DFT results

| formula | space group | case | functional | result |
|---|---|---|---|---|
| tetragonal Sn2Ni2Ho | P4/nmm | - | DFT (PBE) | formation enthalpy -0.47 eV per atom |
| W3Ti | R-3m | - | MACE-MPA-0 (machine-learned potential) | formation enthalpy -0.07 eV per atom |
| cubic perovskite HgCsCl3 | - | - | DFT (PBE) | calculated bandgap 0.00 eV |
| sinoite (Si2N2O) | - | +1% uniaxial strain along [001] | PBE+D3(BJ) | calculated minimum direct energy gap 4.983 eV |